formula; space group; system; functional; remark; ³¹P isotropic hyperfine interaction a_iso [MHz]; ³¹P anisotropic hyperfine coupling constant b (A∥ = a + 2b) [MHz]
zinc-blende InP; -; vacancy–vacancy defect pair (V(In)–V(P)), charge -1, spin 1/2, about C3v symmetry, nucleus: P with 4 In at 2.56 Å, 6.33 Å from the atom with the most spin, mean of 3 alike; HSE; "this charge is never the stable one; the isotropic part lacks core polarization"; 17.4; 2.25
zinc-blende GaP; F-43m; vacancy of Ga next to a vacancy of P, charge +2, spin 1, about Cs symmetry, nucleus: P with 3 Ga at 2.35 to 2.36 Å, with the most spin; r²SCAN on HSE06 geometries; the isotropic part lacks core polarization; 260; 86.7
4H-SiC; -; phosphorus–vacancy defect pair (P(Si)–V(Si)), 4H polytype, charge -2, spin 1/2, on the hexagonal site of Si and the quasi-cubic site of Si, about C1 symmetry, nucleus: P with 4 C at 1.70 to 1.85 Å, part of the defect, 3.73 Å from the atom with the most spin; DD-PBE0 on HSE06 geometries; the isotropic part lacks core polarization; -3.69; 0.46
β-Ga2O3; C2/m; P on O's site, charge 0, spin 1/2, on the O site with 3 Ga at a mean 1.91 Å, about Cs symmetry, nucleus: P with 3 Ga at 2.20 to 2.28 Å, part of the defect and with the most spin; DD-PBE0 on HSE06 geometries; "this charge is never the stable one; the isotropic part lacks core polarization"; 364; 249
alpha-quartz SiO2; P3221; P on Si's site next to a vacancy of Si, charge 0, spin 1/2, about C1 symmetry, nucleus: P with 4 O at 1.45 to 1.58 Å, part of the defect, 3.87 Å from the atom with the most spin; PBEsol on HSE06 geometries; "the isotropic part lacks core polarization; in a test radical the isotropic part was over 25% off the all-electron value"; -0.21; 0.52
zinc-blende SiGe; -; phosphorus–vacancy defect pair (P(Ge)–V(Si)), an ordered alloy, charge -2, spin 1/2, about Cs symmetry, nucleus: P with 3 Si at 2.30 Å, part of the defect, 3.66 Å from the atom with the most spin; HSE; the isotropic part lacks core polarization; -8.91; -0.49
β-Si3N4; P63/m; O on N's site next to P on Si's site, charge -1, spin 1/2, on the N site with 3 Si at a mean 1.73 Å, about C1 symmetry, nucleus: P with 2 N at 1.74 to 1.76 Å, part of the defect and with the most spin; r²SCAN on HSE06 geometries; "this charge is never the stable one; the isotropic part lacks core polarization"; 441; 258
ZnGaInO4; P2/m; phosphorus-for-oxygen substitution, Ga and Zn ordered in rows, charge 0, spin 1/2, on the O site with 2 Ga and 2 Zn at a mean 2.03 Å, about Cs symmetry, nucleus: P with 2 Ga at 2.21 Å and 2 Zn at 2.22 to 2.42 Å, part of the defect and with the most spin; HSE; "this charge is never the stable one; the isotropic part lacks core polarization"; 204; 235